trigonal cesium thallium calcium bromide Cs3TlCa2Br9 in P-3m1; r2SCAN+rVV10; energy above hull 51 meV/atom; cohesive energy 3.38 eV/atom; density 4.18 g/cm³; formation energy with spin-orbit coupling -1.876 eV/atom